Relaxed structures from a DFT study of In on Al's site at the Al core of the 30° Shockley partial in AlAs (F-43m)

They can include metastable forms and reference structures, such as a clean host or a free molecule. Learned potentials proposed many of the starting structures, and made any amorphous part.

The defect in the perfect supercell (Al287As288In, charge +2), relaxed in r2SCAN:
576
Lattice="20.8685 -19.675 0 20.8685 19.675 0 0 0 16.0646" pbc="T T T"
As 20.869 -17.216 0
Al 23.187 -16.399 0.001
As 16.231 -13.934 0
As 23.185 -13.939 0.001
Al 18.549 -13.117 0
Al 25.503 -13.122 0.001
As 11.593 -10.656 -0.001
As 18.548 -10.657 0
As 25.5 -10.661 0.001
Al 13.912 -9.838 0
Al 20.866 -9.84 0
Al 27.817 -9.844 0.002
As 13.912 -7.378 -0.001
As 20.865 -7.38 0
As 27.796 -7.382 0.01
Al 9.276 -6.559 0
Al 16.23 -6.56 0
Al 23.182 -6.561 0.001
Al 30.108 -6.561 0.018
As 9.276 -4.099 0
As 16.231 -4.1 0
As 23.186 -4.1 0
As 30.142 -4.099 0
As 37.101 -4.099 -0.001
Al 4.639 -3.281 0
Al 11.594 -3.281 0
Al 18.55 -3.283 0
Al 25.504 -3.281 0
Al 32.45 -3.249 0.018
As 4.638 -0.821 0
As 11.595 -0.821 0
As 18.551 -0.823 -0.001
As 25.506 -0.821 -0.001
As 32.456 -0.793 0.009
As 39.421 -0.819 0
Al 0.002 -0.002 0.001
Al 6.957 -0.003 0
Al 13.913 -0.003 0
Al 20.869 -0.003 0
Al 27.823 -0.001 0
Al 34.782 0.006 0.002
As 6.956 2.457 0
As 13.914 2.457 0
As 20.87 2.457 -0.001
As 27.824 2.46 -0.001
As 34.781 2.466 0
Al 9.275 3.274 0.001
Al 16.233 3.273 0
Al 23.188 3.277 0
Al 30.141 3.282 0
Al 37.1 3.281 0
As 9.274 5.734 0
As 16.234 5.733 0
As 23.189 5.737 -0.001
As 30.143 5.742 -0.001
Al 11.594 6.553 0.001
Al 18.552 6.554 0.001
Al 25.506 6.557 0
Al 32.461 6.559 0
As 11.594 9.015 0.001
As 18.553 9.015 0
As 25.508 9.017 0
Al 13.925 9.802 0.02
Al 20.872 9.835 0
Al 27.825 9.837 0
As 20.874 12.296 0
As 27.827 12.297 -0.001
Al 16.265 13.114 0.018
Al 23.192 13.115 0
As 23.189 15.575 0
Al 18.553 16.395 0.001
As 13.982 12.246 0.114
Al 19.709 -16.398 2.008
As 19.707 -13.937 2.008
As 26.665 -13.938 2.008
Al 15.071 -13.117 2.008
Al 22.026 -13.12 2.009
As 15.071 -10.656 2.008
As 22.024 -10.66 2.008
As 28.983 -10.659 2.008
Al 10.434 -9.838 2.008
Al 17.389 -9.839 2.008
Al 24.342 -9.841 2.01
As 10.435 -7.378 2.007
As 17.389 -7.379 2.008
As 24.333 -7.381 2.012
As 31.302 -7.379 2.008
Al 12.753 -6.56 2.008
Al 19.706 -6.561 2.008
Al 26.647 -6.56 2.017
Al 33.621 -6.561 2.039
As 5.799 -4.099 2.008
As 12.754 -4.1 2.008
As 19.709 -4.101 2.007
As 26.662 -4.1 2.009
As 33.621 -4.099 2.007
Al 8.117 -3.281 2.008
Al 15.072 -3.282 2.008
Al 22.027 -3.282 2.008
Al 28.981 -3.28 2.009
Al 35.941 -3.28 2.008
As 1.162 -0.82 2.009
As 8.117 -0.821 2.008
As 15.073 -0.821 2.008
As 22.028 -0.822 2.007
As 28.982 -0.819 2.009
As 35.94 -0.819 2.007
Al 3.48 -0.002 2.009
Al 10.435 -0.004 2.009
Al 17.391 -0.005 2.008
Al 24.346 -0.002 2.008
Al 31.296 0.013 2.016
Al 38.259 -0.001 2.008
As 3.479 2.458 2.008
As 10.435 2.456 2.009
As 17.393 2.455 2.008
As 24.347 2.458 2.007
As 31.299 2.471 2.011
As 38.258 2.459 2.008
Al 5.797 3.277 2.008
Al 12.754 3.274 2.009
Al 19.71 3.275 2.008
Al 26.665 3.278 2.008
Al 33.62 3.282 2.009
As 12.755 5.734 2.009
As 19.712 5.736 2.008
As 26.666 5.738 2.007
As 33.621 5.742 2.008
Al 15.079 6.538 2.016
Al 8.115 6.555 2.009
Al 22.03 6.556 2.008
Al 28.983 6.559 2.008
As 15.085 8.993 2.024
As 22.031 9.016 2.007
As 28.984 9.019 2.007
Al 10.433 9.834 2.01
Al 17.398 9.831 2.012
Al 24.349 9.836 2.008
As 17.416 12.292 2.023
As 24.351 12.296 2.007
Al 19.728 13.115 2.015
Al 26.668 13.116 2.008
As 19.713 15.576 2.008
Al 22.031 16.395 2.009
As 20.868 -17.216 4.016
Al 23.187 -16.398 4.017
As 16.23 -13.937 4.016
As 23.187 -13.938 4.016
Al 18.548 -13.119 4.016
Al 25.505 -13.119 4.016
As 11.593 -10.656 4.016
As 18.547 -10.658 4.016
As 25.504 -10.659 4.016
Al 13.911 -9.839 4.016
Al 20.866 -9.84 4.017
Al 27.823 -9.84 4.017
As 13.911 -7.378 4.016
As 20.863 -7.38 4.017
As 27.821 -7.379 4.016
Al 9.277 -6.559 4.016
Al 16.229 -6.56 4.016
Al 23.179 -6.56 4.019
Al 30.14 -6.56 4.016
As 9.276 -4.099 4.016
As 16.231 -4.1 4.016
As 23.185 -4.1 4.016
As 30.142 -4.099 4.016
As 37.101 -4.1 4.016
Al 4.64 -3.28 4.016
Al 11.595 -3.282 4.016
Al 18.549 -3.283 4.015
Al 25.503 -3.28 4.017
Al 32.461 -3.279 4.016
As 4.639 -0.82 4.016
As 11.595 -0.821 4.016
As 18.551 -0.823 4.015
As 25.504 -0.82 4.016
As 32.461 -0.818 4.016
As 39.419 -0.82 4.016
Al 0.001 -0.002 4.016
Al 6.957 -0.002 4.016
Al 13.913 -0.004 4.017
Al 20.869 -0.003 4.015
Al 27.822 -0.001 4.017
Al 34.78 -0.001 4.016
As 6.957 2.459 4.016
As 13.914 2.456 4.017
As 20.87 2.457 4.015
As 27.823 2.46 4.016
As 34.78 2.46 4.016
Al 9.276 3.277 4.017
Al 16.235 3.268 4.019
Al 23.188 3.277 4.015
Al 30.14 3.284 4.019
Al 37.099 3.278 4.016
As 9.276 5.737 4.016
As 16.238 5.725 4.022
As 23.189 5.737 4.015
As 30.142 5.743 4.017
Al 11.595 6.555 4.017
Al 18.554 6.552 4.018
Al 25.507 6.557 4.016
Al 32.461 6.559 4.016
As 11.595 9.016 4.016
As 18.557 9.012 4.019
As 25.508 9.017 4.015
Al 13.915 9.83 4.02
Al 20.875 9.834 4.017
Al 27.826 9.838 4.015
As 13.919 12.292 4.032
As 20.882 12.294 4.021
As 27.828 12.297 4.015
Al 16.237 13.114 4.019
Al 23.197 13.115 4.018
As 23.191 15.576 4.016
Al 18.552 16.394 4.016
Al 19.709 -16.398 6.024
As 19.708 -13.937 6.024
As 26.666 -13.937 6.024
Al 15.07 -13.118 6.024
Al 22.027 -13.119 6.024
As 15.07 -10.658 6.024
As 22.026 -10.659 6.024
As 28.984 -10.658 6.024
Al 10.434 -9.837 6.024
Al 17.388 -9.839 6.024
Al 24.344 -9.84 6.024
As 10.435 -7.377 6.024
As 17.386 -7.379 6.024
As 24.343 -7.379 6.024
As 31.301 -7.379 6.024
Al 12.753 -6.56 6.024
Al 19.703 -6.561 6.024
Al 26.662 -6.56 6.024
Al 33.621 -6.56 6.024
As 5.8 -4.099 6.024
As 12.754 -4.1 6.024
As 19.708 -4.101 6.024
As 26.664 -4.1 6.024
As 33.621 -4.099 6.023
Al 8.117 -3.28 6.024
Al 15.072 -3.282 6.024
Al 22.026 -3.281 6.024
Al 28.982 -3.28 6.024
Al 35.94 -3.281 6.024
As 1.161 -0.82 6.024
As 8.117 -0.82 6.024
As 15.073 -0.823 6.024
As 22.027 -0.821 6.024
As 28.983 -0.82 6.024
As 35.94 -0.82 6.023
Al 3.479 -0.002 6.024
Al 10.435 -0.002 6.024
Al 17.392 -0.008 6.024
Al 24.344 -0.001 6.024
Al 31.301 0.001 6.024
Al 38.259 -0.002 6.024
As 3.479 2.459 6.024
As 10.436 2.458 6.024
As 17.395 2.45 6.025
As 24.346 2.459 6.024
As 31.301 2.461 6.023
As 38.258 2.459 6.023
Al 5.797 3.277 6.024
Al 12.754 3.275 6.025
Al 19.712 3.274 6.024
Al 26.664 3.279 6.024
Al 33.62 3.279 6.024
As 12.755 5.736 6.024
As 19.714 5.733 6.024
As 26.665 5.739 6.024
As 33.62 5.739 6.024
Al 15.075 6.55 6.025
Al 8.116 6.556 6.024
Al 22.031 6.554 6.024
Al 28.982 6.561 6.024
As 15.077 9.01 6.024
As 22.034 9.014 6.024
As 28.984 9.021 6.024
Al 10.434 9.835 6.024
Al 17.395 9.833 6.025
Al 24.351 9.835 6.024
As 17.399 12.294 6.024
As 24.357 12.295 6.024
Al 19.717 13.115 6.024
Al 26.672 13.116 6.024
As 19.712 15.575 6.024
Al 22.031 16.394 6.025
As 20.869 -17.216 8.032
Al 23.187 -16.398 8.032
As 16.23 -13.936 8.031
As 23.187 -13.938 8.032
Al 18.548 -13.118 8.031
Al 25.505 -13.119 8.032
As 11.593 -10.656 8.031
As 18.547 -10.658 8.031
As 25.505 -10.659 8.032
Al 13.911 -9.838 8.032
Al 20.866 -9.84 8.031
Al 27.823 -9.84 8.032
As 13.911 -7.378 8.032
As 20.863 -7.38 8.03
As 27.821 -7.379 8.031
Al 9.277 -6.559 8.033
Al 16.229 -6.56 8.032
Al 23.179 -6.56 8.029
Al 30.14 -6.56 8.032
As 9.276 -4.099 8.032
As 16.231 -4.1 8.032
As 23.185 -4.1 8.031
As 30.142 -4.099 8.032
As 37.101 -4.1 8.031
Al 4.64 -3.28 8.032
Al 11.594 -3.281 8.032
Al 18.549 -3.283 8.033
Al 25.503 -3.28 8.031
Al 32.46 -3.278 8.031
As 4.64 -0.82 8.032
As 11.595 -0.821 8.032
As 18.551 -0.824 8.033
As 25.504 -0.82 8.031
As 32.461 -0.817 8.031
As 39.419 -0.82 8.031
Al 0.001 -0.002 8.032
Al 6.958 -0.001 8.032
Al 13.913 -0.004 8.032
Al 20.869 -0.003 8.033
Al 27.822 -0.001 8.031
Al 34.78 0 8.031
As 6.957 2.459 8.032
As 13.914 2.456 8.032
As 20.87 2.457 8.033
As 27.823 2.46 8.031
As 34.78 2.46 8.031
Al 9.276 3.277 8.032
Al 16.235 3.268 8.031
Al 23.188 3.277 8.033
Al 30.14 3.284 8.028
Al 37.099 3.278 8.031
As 9.276 5.737 8.032
As 16.238 5.726 8.027
As 23.189 5.737 8.033
As 30.142 5.743 8.03
Al 11.595 6.555 8.033
Al 18.554 6.552 8.031
Al 25.507 6.557 8.033
Al 32.461 6.559 8.031
As 11.595 9.016 8.032
As 18.557 9.012 8.03
As 25.508 9.017 8.033
Al 13.915 9.83 8.029
Al 20.875 9.834 8.031
Al 27.826 9.838 8.033
As 13.919 12.292 8.015
As 20.883 12.294 8.027
As 27.828 12.297 8.033
Al 16.238 13.114 8.029
Al 23.198 13.116 8.03
As 23.191 15.576 8.032
Al 18.552 16.394 8.032
Al 19.709 -16.398 10.04
As 19.707 -13.937 10.039
As 26.665 -13.938 10.04
Al 15.071 -13.116 10.039
Al 22.026 -13.12 10.04
As 15.071 -10.656 10.04
As 22.024 -10.659 10.039
As 28.983 -10.659 10.04
Al 10.434 -9.838 10.04
Al 17.389 -9.839 10.04
Al 24.342 -9.841 10.039
As 10.435 -7.378 10.04
As 17.389 -7.379 10.04
As 24.334 -7.381 10.036
As 31.302 -7.379 10.04
Al 12.753 -6.56 10.041
Al 19.707 -6.561 10.04
Al 26.648 -6.56 10.032
Al 33.621 -6.56 10.008
As 5.799 -4.099 10.04
As 12.754 -4.099 10.04
As 19.709 -4.101 10.04
As 26.662 -4.099 10.038
As 33.621 -4.098 10.039
Al 8.117 -3.281 10.04
Al 15.072 -3.282 10.041
Al 22.027 -3.282 10.04
Al 28.981 -3.28 10.039
Al 35.941 -3.28 10.039
As 1.162 -0.82 10.039
As 8.117 -0.821 10.04
As 15.073 -0.821 10.04
As 22.028 -0.822 10.04
As 28.982 -0.818 10.038
As 35.94 -0.819 10.039
Al 3.48 -0.002 10.04
Al 10.435 -0.003 10.04
Al 17.391 -0.005 10.041
Al 24.346 -0.002 10.04
Al 31.296 0.014 10.031
Al 38.26 -0.001 10.04
As 3.479 2.459 10.04
As 10.435 2.457 10.04
As 17.393 2.455 10.041
As 24.347 2.458 10.04
As 31.299 2.471 10.036
As 38.258 2.46 10.039
Al 5.797 3.277 10.04
Al 12.754 3.274 10.04
Al 19.71 3.276 10.041
Al 26.665 3.278 10.04
Al 33.62 3.282 10.038
As 12.755 5.734 10.04
As 19.712 5.736 10.041
As 26.666 5.738 10.04
As 33.621 5.742 10.039
Al 15.078 6.539 10.034
Al 8.115 6.555 10.04
Al 22.03 6.556 10.041
Al 28.983 6.559 10.04
As 15.085 8.994 10.025
As 22.031 9.016 10.04
As 28.984 9.019 10.04
Al 10.433 9.834 10.04
Al 17.398 9.831 10.037
Al 24.349 9.836 10.041
As 17.417 12.293 10.024
As 24.351 12.296 10.041
Al 19.728 13.115 10.033
Al 26.668 13.116 10.041
As 19.714 15.576 10.039
Al 22.032 16.395 10.04
As 13.983 12.247 11.932
As 20.869 -17.216 12.048
Al 23.187 -16.399 12.048
As 16.231 -13.933 12.047
As 23.185 -13.939 12.048
Al 18.549 -13.117 12.048
Al 25.503 -13.122 12.048
As 11.593 -10.656 12.048
As 18.548 -10.657 12.047
As 25.5 -10.661 12.047
Al 13.912 -9.838 12.048
Al 20.867 -9.84 12.048
Al 27.818 -9.844 12.046
As 13.912 -7.378 12.048
As 20.865 -7.38 12.048
As 27.797 -7.382 12.037
Al 9.276 -6.559 12.048
Al 16.23 -6.56 12.048
Al 23.182 -6.561 12.048
Al 30.109 -6.561 12.03
As 9.276 -4.099 12.048
As 16.231 -4.1 12.048
As 23.186 -4.1 12.048
As 30.142 -4.099 12.047
As 37.102 -4.099 12.047
Al 4.639 -3.281 12.048
Al 11.594 -3.281 12.049
Al 18.55 -3.283 12.048
Al 25.504 -3.281 12.048
Al 32.45 -3.248 12.029
As 4.639 -0.821 12.048
As 11.595 -0.821 12.048
As 18.551 -0.822 12.048
As 25.506 -0.821 12.048
As 32.455 -0.793 12.037
As 39.421 -0.819 12.047
Al 0.003 -0.002 12.048
Al 6.957 -0.003 12.048
Al 13.913 -0.003 12.049
Al 20.869 -0.003 12.048
Al 27.824 -0.001 12.048
Al 34.782 0.007 12.046
As 6.956 2.457 12.048
As 13.914 2.457 12.049
As 20.87 2.457 12.048
As 27.825 2.46 12.048
As 34.781 2.466 12.046
Al 9.275 3.274 12.048
Al 16.233 3.273 12.049
Al 23.188 3.277 12.048
Al 30.141 3.282 12.047
Al 37.1 3.282 12.047
As 9.274 5.735 12.048
As 16.234 5.733 12.049
As 23.189 5.737 12.048
As 30.143 5.742 12.048
Al 11.594 6.553 12.048
Al 18.552 6.554 12.049
Al 25.506 6.557 12.049
Al 32.461 6.559 12.048
As 11.594 9.015 12.048
As 18.553 9.015 12.048
As 25.508 9.017 12.048
Al 13.925 9.804 12.03
Al 20.872 9.835 12.048
Al 27.825 9.837 12.048
As 20.874 12.296 12.048
As 27.827 12.297 12.048
Al 16.266 13.114 12.03
Al 23.192 13.115 12.049
As 23.189 15.575 12.048
Al 18.553 16.395 12.047
Al 19.713 -16.393 14.056
As 19.71 -13.933 14.056
As 26.656 -13.947 14.056
Al 15.071 -13.117 14.056
Al 22.028 -13.118 14.057
As 15.071 -10.656 14.056
As 22.026 -10.658 14.056
As 28.963 -10.68 14.056
Al 10.434 -9.838 14.056
Al 17.389 -9.839 14.056
Al 24.343 -9.84 14.057
As 10.435 -7.378 14.056
As 17.389 -7.379 14.056
As 24.339 -7.38 14.056
As 31.166 -7.428 14.056
Al 12.753 -6.56 14.056
Al 19.707 -6.561 14.056
Al 26.656 -6.56 14.056
In 33.621 -6.558 14.055
As 5.799 -4.099 14.056
As 12.754 -4.099 14.056
As 19.709 -4.101 14.056
As 26.664 -4.1 14.056
As 33.622 -3.952 14.055
Al 8.117 -3.281 14.056
Al 15.072 -3.282 14.056
Al 22.027 -3.282 14.056
Al 28.982 -3.28 14.056
Al 35.963 -3.249 14.056
As 1.16 -0.822 14.056
As 8.117 -0.82 14.056
As 15.073 -0.821 14.056
As 22.028 -0.821 14.056
As 28.983 -0.819 14.056
As 35.953 -0.793 14.055
Al 3.478 -0.005 14.057
Al 10.435 -0.003 14.057
Al 17.392 -0.005 14.057
Al 24.346 -0.002 14.056
Al 31.299 0.007 14.056
Al 38.27 0.013 14.056
As 3.475 2.455 14.056
As 10.435 2.458 14.056
As 17.393 2.455 14.057
As 24.347 2.458 14.056
As 31.301 2.466 14.056
As 38.264 2.47 14.056
Al 5.793 3.27 14.057
Al 12.754 3.276 14.057
Al 19.71 3.276 14.056
Al 26.665 3.278 14.056
Al 33.621 3.281 14.056
As 12.754 5.737 14.057
As 19.711 5.736 14.056
As 26.666 5.738 14.056
As 33.621 5.741 14.056
Al 8.105 6.54 14.057
Al 15.074 6.552 14.057
Al 22.029 6.556 14.056
Al 28.983 6.559 14.056
As 15.075 9.014 14.057
As 22.03 9.016 14.056
As 28.984 9.019 14.056
Al 10.411 9.804 14.057
Al 17.394 9.834 14.057
Al 24.348 9.836 14.057
As 17.394 12.295 14.056
As 24.351 12.296 14.056
Al 19.714 13.114 14.056
Al 26.668 13.116 14.056
As 19.711 15.575 14.056
Al 22.029 16.393 14.057
